Computed values

DFT-PBEsol gives orthorhombic ordered Sr0.5Ca0.5Fe2As2 (space group No. 65) a bulk modulus of 90 GPa.